Pt3Ge2 (P-3m1) by HSE06 => computed VBM–CBM gap 0.00 eV
ordered TaMo1.5W0.5 (Cmmm, No. 65) by PBEsol => cell volume per atom 16.0 A^3/atom
ZnSe, uniaxial [110] strain of +1.5% by CHGNet 0.3.0 (machine-learned potential) => strain energy Es 0.682 meV/atom, σ (uniaxial, tension positive) 0.541 GPa
Ti4W (I4/m) by HSE06 => cell volume per atom 17.0 A^3/atom
ScBiS3 (R3c, No. 161) by r2SCAN => lattice parameter along the a axis 6.830 Å, lattice constant c 17.82 Å, mass density 4.846 g cm⁻³, mean NN distance 2.600 Å
ordered AlP0.25As0.75 (Pmm2, No. 25), uniaxial [001] strain of -4.5% by PET-MAD-S 1.6 (machine-learned potential) => mean κ_lat (T = 300 K) 58.51 W m⁻¹ K⁻¹, Tr(κL)/3 at room temperature with zero isotopic mass variance 58.51 W m⁻¹ K⁻¹
TiTaAl2 (Cmmm, No. 65) by r2SCAN => mean density of states in a window of roughly ±0.2 eV centred on EF 0.548 states/eV per atom, Fermi velocity averaged over the Fermi surface 4.866 10⁵ m/s, unscreened plasma energy averaged over polarisation directions 5.272 eV, direction-averaged ρλ 10.12 10⁻¹⁶ Ω m²
RbK3Na2As2 (P3m1, No. 156), uniaxial [11-20] strain of -3% by PBEsol => cell volume per atom 32.2 A^3/atom
Ba2Ni2In (R-3m, No. 166) by HSE06 => computed VBM–CBM gap 0.00 eV
TiIrAs (P-62m) by LDA => mean density of states in a window of roughly ±0.2 eV centred on EF 0.825 states/eV per atom
Ba2Au4ZnGaIn2 (C222, No. 21) by LDA => mean density of states in a window of roughly ±0.2 eV centred on EF 0.567 states/eV per atom
NbGe2 (P6222) by LDA => computed VBM–CBM gap 0.00 eV; vs lab value: band gap 0 eV (CrSi2 type, metallic, no gap)